When the gas-phase ion-pair formation e⁻ + P(NH2)(OtBu)2 → P(OtBu)2⁺ + NH2⁻ + e⁻ is calculated with B2GP-PLYP-D3(BJ)//ωB97X-D3(BJ) (remark: not checked against measurements), the 0 K thermochemical limit for the reaction is 8.60 eV.
When an O atom (bonded to 2 In and 2 Zn; 2.91 Å from the defect) at an O vacancy holding two H (charge +2; as one H on metal and a hydroxyl; the missing O was bonded to 2 In and 2 Zn; nearest metals In at 1.9 Å, Zn at 2.1 Å, Zn at 2.2 Å, Ga at 3.1 Å and In at 3.2 Å) in amorphous In-Ga-Zn oxide (In:Ga:Zn = 1:1:4) is calculated with DFT-r2SCAN (remark: such values missed their lab check; a learned potential made the glass), the ¹⁷O quadrupolar coupling constant C_Q is 3.33 MHz and the EFG asymmetry parameter η is 0.83.
When Sc diffusion via vacancies in RhSi (space group Pnma) (substitutional on the Rh site, paired with a Rh vacancy, b < a < c setting) is calculated with DFT-r2SCAN, the Bader charge on Sc in the most stable configuration is 1.56 e, the magnetic moment of Sc in the lowest-energy state is 0 Bohr magnetons, the defect-induced volume change upon relaxation, lowest-energy state is 3.9 Å³, the shortest Sc-Si distance in the lowest-energy state is 2.60 Å and the shortest Sc-Rh distance in the lowest-energy state is 2.75 Å.
When the (F_N–Mg_Ga) defect complex in GaN (charge 0, spin 1/2, about C1 symmetry, nucleus: Ga with 4 N at 1.94 to 1.95 Å, 3.15 Å from the atom with the most spin) is calculated with DD-PBE0 on HSE06 geometries (remark: this charge is never the stable one; the isotropic part lacks core polarization), the Fermi contact term for ⁶⁹Ga is 73.1 MHz and the dipolar hyperfine coupling T(⁶⁹Ga) (A∥ = A_iso + 2T) is 3.18 MHz.